formula; case; functional; remark; net Bader charge of the carbon atom in the ground state [e]; Q_Bader of C (final state, incl. core-hole charge) [e]; Bader electron gain ΔN of the adsorbate in response to core ionization (overestimates the transferred charge)
dried amorphous SiO2 substrate with exposed, strained silicon sites and 1.4 × 10¹⁴ free OH groups per cm²; "C atom (bonded to 3 H and C; 0.9 Å above the adsorbate-free surface's top heavy atom) of intact adsorbed iPrOH, surface concentration Γ = 0.69 nm⁻²"; r2SCAN on r2SCAN+rVV10 geometries; "one small patch, and a learned potential made the glass; the surface is metastable, as it has a lower form; at best metastable, as a reacted form is lower"; -0.06; -1.11; 0.07